Calculated properties

crystal, symmetry, measured, method, remark, energy of formation [eV per atom]
barium titanium oxide (BaTiO3), No. 148, "BaTiO3 (P4mm): formation enthalpy -1659.8 kJ/mol, or -3.4405 eV/atom (298 K)", r²SCAN, -, -3.27
lithium cadmium zinc arsenide (Li2CdZnAs2), No. 160, -, LDA, -, -0.46
Fe9AlZn2, P-3m1, -, r²SCAN, -, -0.05
CdHg2ZnS4, R3m, -, r²SCAN, -, -0.54
silver mercury indium selenide (AgHgInSe3), No. 8, -, GGA-PBEsol, -, -0.31
cadmium mercury selenide (CdHgSe2), No. 8, -, GGA-PBEsol, -, -0.38
Y3Fe2Hg intermetallic, No. 123, -, r²SCAN, not the ground state; doubtful: it relaxed to a cell whose proportions differ from the given one's by over 8%, -0.06
As6 Ga7 Sb1, No. 160, -, GGA-PBEsol, -, -0.27